First-principles data

* intermetallic W5V2 (I4/mmm), on the lattice of Nb5V2: optB88-vdW DOS near EF (about ±0.2 eV) 0.583 states/eV per atom
* Heusler Co2FeSi: WC (remark: doubtful: the average over energy may be far from the value at the Fermi level itself, and can even change the other way) DOS near EF (about ±0.2 eV) 1.219 states/eV per atom
* intermetallic TaIrCo4 (F-43m), +1.5% biaxial strain in the (001) plane: PBEsol DOS near EF (about ±0.2 eV) 1.614 states/eV per atom, degree of spin polarisation around EF -59.54 %, highest spin magnetic moment among all atomic sites 1.306 μB, orbital moment m_orb of the most strongly magnetic element 0.054 μB, E_strained − E_unstrained 6.502 meV per atom, direction-averaged in-plane stress σip (positive for tension) 5.957 GPa
* intermetallic Pt2AgAuGa4 (Pm): optB88-vdW DOS near EF (about ±0.2 eV) 0.271 states/eV per atom
* Hg4SeS3 (Cmmm), on the lattice of Pb4SeS3: mTASK DOS near EF (about ±0.2 eV) 0.574 states/eV per atom
* thallium rhodium fluoride Tl2RhF6 (Fm-3m), -1% uniaxial strain along [110]: PBEsol DOS near EF (about ±0.2 eV) 0.766 states/eV per atom, degree of spin polarisation around EF -89.24 %, highest spin magnetic moment among all atomic sites 0.524 μB, E_strained − E_unstrained 0.076 meV per atom, uniaxial normal stress (compression negative) -0.183 GPa
* intermetallic Mg4Pt2Ag (R-3m), -2.4% biaxial strain in the (0001) plane: LDA (VWN) DOS near EF (about ±0.2 eV) 0.358 states/eV per atom
* intermetallic Zr3Pd4In2 (P-3m1), at 9 GPa: PBEsol DOS near EF (about ±0.2 eV) 0.508 states/eV per atom
* intermetallic TiIrCuIn (F-43m), +1.6% biaxial strain in the (111) plane: HSE06 DOS near EF (about ±0.2 eV) 0.620 states/eV per atom, avg. Fermi velocity vF 4.029 10⁵ m/s
* calcium magnesium mercury arsenide Ca2MgHgAs4 (I-4m2): PBEsol DOS near EF (about ±0.2 eV) 0.183 states/eV per atom
* TaAsSe (P4/nmm): rMS-RPBEl DOS near EF (about ±0.2 eV) 0.680 states/eV per atom
* intermetallic NbCo7 (Fm-3m): r²SCAN DOS near EF (about ±0.2 eV) 0.753 states/eV per atom, degree of spin polarisation around EF -75.19 %, highest spin magnetic moment among all atomic sites 2.054 μB
* intermetallic Y5Cu4Ga (P4/mmm), at 4 GPa: rMGGAC DOS near EF (about ±0.2 eV) 0.551 states/eV per atom
* CrMo3C2N2 (P-6m2): r²SCAN DOS near EF (about ±0.2 eV) 0.383 states/eV per atom
* Cu7Cd (Fm-3m), on the lattice of Cu7In: r2SCAN+SOC DOS near EF (about ±0.2 eV) 0.302 states/eV per atom
* yttrium lead carbide Y3PbC (Pm-3m): MS2 DOS near EF (about ±0.2 eV) 0.471 states/eV per atom
* intermetallic Mg3LiCu2 (P4/mmm), on the lattice of Mg3LiAg2: HSE06 DOS near EF (about ±0.2 eV) 0.280 states/eV per atom
* tantalum tungsten molybdenum nitride Ta2WMoN4 (P3m1): LDA (VWN) DOS near EF (about ±0.2 eV) 0.308 states/eV per atom
* intermetallic Sc3Al (Pm-3m): r²SCAN DOS near EF (about ±0.2 eV) 1.443 states/eV per atom, avg. Fermi velocity vF 2.352 10⁵ m/s, VRH shear modulus G 44.18 GPa, Hill-averaged Young's modulus 108.2 GPa, C11 107.1 GPa, C12 44.51 GPa
* ordered Sn2.5Si0.5C2 (Cm): PBEsol DOS near EF (about ±0.2 eV) 0.342 states/eV per atom
* ScSi (Pnma): vdW-DF-cx DOS near EF (about ±0.2 eV) 0.505 states/eV per atom
* Cu3Se2 (R32): HSE06 DOS near EF (about ±0.2 eV) 0.551 states/eV per atom, VRH shear modulus G 22.39 GPa, Hill-averaged Young's modulus 60.57 GPa, C11 103.7 GPa, C12 50.62 GPa, C13 55.73 GPa
* TaTi2S2Se4 (Cm): PBEsol DOS near EF (about ±0.2 eV) 0.442 states/eV per atom
* hafnium manganese phosphide HfMn2P2 (I4/mmm): r²SCAN DOS near EF (about ±0.2 eV) 0.646 states/eV per atom, VRH shear modulus G 110.1 GPa, Hill-averaged Young's modulus 283.0 GPa, C11 370.5 GPa, C12 134.8 GPa, C13 152.2 GPa